Simulation summary

amorphous multicomponent oxide with In, Ga and Zn cations in a mole ratio of 1:1:4, In atom (bonded to 5 O; 3.83 Å from the defect) at an O vacancy holding two H (charge +2; as one H on metal and a hydroxyl; the missing O was bonded to 4 Zn; nearest metals Zn at 2.0 Å, Zn at 2.3 Å, Zn at 2.3 Å, Zn at 2.3 Å and Zn at 3.5 Å)
functional: LAK on r²SCAN geometries
remark: such values missed their lab check, which had only other elements; a learned potential made the glass
¹¹⁵In nuclear quadrupole coupling constant (C_Q): 138 MHz

amorphous In-Ga oxide (In:Ga = 1:2), In atom (bonded to 5 O at 2.09 to 2.21 Å), defect-free, quenched sample 2
functional: r²SCAN with semicore states
remark: such values missed their lab check, which had only other elements; a learned potential made the glass
¹¹⁵In nuclear quadrupole coupling constant (C_Q): 136 MHz

low-density a-InGaZnO$_4$ (ρ = 5.24 g/cm³), In atom (bonded to 5 O; 3.43 Å from the defect) at an O vacancy (charge 0; the missing O was bonded to 2 In and 1 Ga; nearest metals In at 1.7 Å, In at 1.8 Å, Ga at 2.2 Å, Ga at 2.9 Å and In at 3.4 Å)
functional: DFT-r2SCAN
remark: such values missed their lab check, which had only other elements; a learned potential made the glass
¹¹⁵In nuclear quadrupole coupling constant (C_Q): -377 MHz
EFG asymmetry parameter η: 0.27

amorphous multicomponent oxide with In, Ga and Zn cations in a mole ratio of 10:1:1, In atom (bonded to 5 O; 2.92 Å from the defect) at an O vacancy holding one H (charge +1; as H on metal; the missing O was bonded to 3 In; nearest metals In at 2.1 Å, In at 2.3 Å, In at 2.4 Å, In at 2.9 Å and Zn at 3.2 Å)
functional: HSE06 on r²SCAN geometries
remark: such values missed their lab check, which had only other elements; a learned potential made the glass
¹¹⁵In nuclear quadrupole coupling constant (C_Q): -205 MHz

amorphous multicomponent oxide with In, Ga and Zn cations in a mole ratio of 4:2:3, In atom (bonded to 6 O; 3.72 Å from the defect) at interstitial H (charge -1; as a hydroxyl; nearest metals Ga at 2.4 Å, Zn at 2.5 Å, Ga at 2.8 Å, Ga at 2.9 Å and In at 3.0 Å)
functional: DFT-r2SCAN
remark: such values missed their lab check, which had only other elements; a learned potential made the glass; it may ionize in a larger cell; metals trap two of the electrons, and in HSE06 such forms are almost never as stable as charge +1; includes a lasting rearrangement of the glass
¹¹⁵In nuclear quadrupole coupling constant (C_Q): 154 MHz
EFG asymmetry parameter η: 0.65

amorphous In-Zn oxide (In:Zn = 1:3), In atom (bonded to 6 O; 3.34 Å from the defect) at an O vacancy holding one H (charge -1; as H on metal; the missing O was bonded to 3 In and 1 Zn; nearest metals In at 1.7 Å, Zn at 2.0 Å, Zn at 2.2 Å, Zn at 2.7 Å and Zn at 3.0 Å)
functional: LAK on r²SCAN geometries
remark: such values missed their lab check, which had only other elements; a learned potential made the glass; it may ionize in a larger cell; metals trap two of the electrons, and in HSE06 such forms are almost never as stable as charge +1
¹¹⁵In nuclear quadrupole coupling constant (C_Q): 142 MHz

amorphous multicomponent oxide with In, Ga and Zn cations in a mole ratio of 2:1:3, In atom (bonded to 5 O; 2.67 Å from the defect) at an O vacancy holding two H (charge +2; as one H on metal and a hydroxyl; the missing O was bonded to 1 In and 2 Zn; nearest metals Zn at 1.9 Å, In at 2.2 Å, Zn at 2.4 Å, In at 3.1 Å and Zn at 3.6 Å)
functional: DFT-r2SCAN
remark: such values missed their lab check, which had only other elements; a learned potential made the glass
¹¹⁵In nuclear quadrupole coupling constant (C_Q): 196 MHz
EFG asymmetry parameter η: 0.32

a-InGaO (In:Ga = 2:1), In atom (bonded to 6 O; 3.56 Å from the defect) at interstitial H (charge -1; as H on metal; nearest metals In at 1.8 Å, In at 2.2 Å, In at 2.5 Å, In at 3.0 Å and In at 3.2 Å)
functional: LAK on r²SCAN geometries
remark: such values missed their lab check, which had only other elements; a learned potential made the glass; usually not the lowest form at this charge; includes a lasting rearrangement of the glass
¹¹⁵In nuclear quadrupole coupling constant (C_Q): -395 MHz

a-InGaO (In:Ga = 1:1), In atom (bonded to 5 O; 3.23 Å from the defect) at interstitial H (charge -1; as a hydroxyl; nearest metals Ga at 2.4 Å, Ga at 2.4 Å, Ga at 2.6 Å, In at 2.9 Å and In at 3.1 Å)
functional: DFT-r2SCAN
remark: such values missed their lab check, which had only other elements; a learned potential made the glass; it may ionize in a larger cell; metals trap two of the electrons, and in HSE06 such forms are almost never as stable as charge +1; includes a lasting rearrangement of the glass
¹¹⁵In nuclear quadrupole coupling constant (C_Q): -251 MHz
EFG asymmetry parameter η: 0.40

amorphous multicomponent oxide with In, Ga and Zn cations in a mole ratio of 5:1:6, In atom (bonded to 5 O; 2.95 Å from the defect) at interstitial H (charge -1; as H on metal; nearest metals Zn at 1.7 Å, Zn at 1.8 Å, In at 2.6 Å, In at 2.9 Å and Ga at 3.0 Å)
functional: HSE06 on r²SCAN geometries
remark: such values missed their lab check, which had only other elements; a learned potential made the glass; usually not the lowest form at this charge
¹¹⁵In nuclear quadrupole coupling constant (C_Q): 347 MHz

amorphous In-Ga-Zn oxide (In:Ga:Zn = 3:1:1), In atom (bonded to 6 O at 2.10 to 2.61 Å), defect-free, quenched sample 3
functional: DFT-r2SCAN
remark: such values missed their lab check, which had only other elements; a learned potential made the glass; the sign means little, as η is near 1
¹¹⁵In nuclear quadrupole coupling constant (C_Q): 145 MHz
EFG asymmetry parameter η: 0.98

a-InGaO (In:Ga = 3:1), In atom (bonded to 6 O; 3.50 Å from the defect) (the higher in coupling of 2 such) at an O vacancy holding two H (charge +2; as one H on metal and a hydroxyl; the missing O was bonded to 1 In and 2 Ga; nearest metals Ga at 1.7 Å, Ga at 2.2 Å, In at 2.4 Å, In at 3.2 Å and Ga at 3.4 Å)
functional: DFT-r2SCAN
remark: such values missed their lab check, which had only other elements; a learned potential made the glass; includes a lasting rearrangement of the glass
¹¹⁵In nuclear quadrupole coupling constant (C_Q): 243 MHz
EFG asymmetry parameter η: 0.88